DFT results

1. Ca3ZnAl3Ge2 [P-62m, no. 189], neutral aluminum antisite on the germanium site (Al_Ge), periodic cell with 27 atoms: DFT-PBEsol density of states N(E) averaged over approximately E_F ± 0.4 eV 0.322 states/eV per atom
2. LaCu3O4 [Pm-3n, no. 223], iron replacing copper (Fe_Cu), 1/12 substitution: r2SCAN+rVV10 ΔE_sub -1.3 eV
3. Be4CoAl [F-43m, no. 216], neutral missing cobalt atom (v_Co), periodic cell with 48 atoms: HSE03 total spin magnetic moment of the cell 1 μ_B, largest atomic spin magnetic moment 0.311 μ_B
4. ScZrN2 [R-3m, no. 166]: BEEF-vdW (remark: doubtful: it includes the strain energy of another functional's geometry) formation energy per atom -1.8 eV per atom
5. TaAuAl [P4/nmm, no. 129]: PET-OMat-S (machine-learned potential) lowest Γ-point phonon frequency excluding acoustic modes (imaginary reported as negative) 59.16 1/cm
6. Ba2VS4 [I4/mmm, no. 139], (100) slab, film thickness 11.5 Å: DFT-HSE06 (remark: doubtful: the cells may be in different spin or electronic states, so their differences needn't come from the stated change) density of states N(E) averaged over approximately E_F ± 0.2 eV 0.094 states/eV per atom, near-E_F spin polarization 99.99 %, largest atomic spin magnetic moment 1.575 μ_B
7. LiHg2GaTe4 [I-42m]: DFT-r2SCAN formation energy per atom -0.5 eV per atom
8. Hf3Zr3CoSb2 [P-62m], neutral Sb vacancy, 27-atom cell: DFT-r2SCAN mean outward NN displacement Δr around the defect -0.018 angstrom, maximum host-atom displacement Δr_max 0.090 angstrom
9. HfPtSe3Te [Cm, no. 8], 2D sheet, 1L nanosheet: HSE06+D3(BJ) (remark: doubtful) CBM depth below vacuum 4.5 eV
10. In2SnTe [I-42d, no. 122], germanium replacing tin (Ge_Sn), 1/8 substitution: DFT-HSE06 (remark: doubtful: it includes the strain energy of another functional's geometry) ΔE_sub 0.0 eV
11. V12Ir3Rh [Fm-3]: MACE-MPA-0 (machine-learned potential) polycrystalline transverse sound velocity 3.133 km/s, Θ_D (elastic) 438.5 K
12. YZr2Zn [P4mm, no. 99], (110) slab, film thickness 7.0 Å: DFT-PBEsol work function φ 3.6 eV
13. Ga2Al2PSb3 [Pmm2, no. 25]: DFT-r2SCAN polycrystalline transverse sound velocity 2.852 km/s, Θ_D (elastic) 315.0 K
14. Al4AsSb3 [P3m1, no. 156]: EV93 electron effective mass m* 0.15 m₀
15. BaLaRu2Ge2 [P4mm, no. 99], nickel replacing ruthenium (Ni_Ru), 1/8 substitution: DFT-PBEsol ΔE_sub 0.1 eV
16. HfV2P [Cmcm, no. 63], (100) slab, film thickness 6.7 Å: HISS work function φ 3.4 eV
17. FrSnAs [P63mc, no. 186], (10-10) slab, film thickness 14.6 Å: PET-MAD-S 1.6+D3(BJ) (machine-learned potential) γ_surf 0.5 J/m^2
18. Mg2Cd2S3Se [Cm, no. 8], (010) slab, film thickness 4.1 Å: PBEsol+D3(BJ) CBM depth below vacuum 3.5 eV
19. MgHg2Zn2Te5 [I-4m2, no. 119], (100) slab, film thickness 4.5 Å: DFT-HSE06 ionization energy 5.6 eV
20. RuCo4Cu3 [Pmmm]: PBEsol+DMFT max. long-lived d moment (PM state) 0.990 μ_B, largest instantaneous d-shell magnetic moment 1.661 μ_B, mass enhancement m*/m 2.531
21. MgGaNO [Pca21, no. 29], (100) slab, film thickness 14.0 Å: DFT-HSE06 CBM depth below vacuum 2.8 eV
22. Hf2NiC [Cmcm, no. 63], (001) slab, film thickness 5.1 Å: BLYP work function φ 3.0 eV
23. Y2VIr3 [R-3m], Ta substituting for V, 1 in 4: DFT-HSE06 ΔE_sub -0.2 eV
24. WRh2 [Pnma, no. 62]: PET-OMAD-S (machine-learned potential) atomic volume 14 Å3/atom